- monoclinic palladium diphosphide (C2/c, monoclinic), under uniaxial strain of -0.8% in the [001] direction: HSE first-shell P bond distance (max.) 2.336 Å, strain averaged over the two transverse directions 0.220 %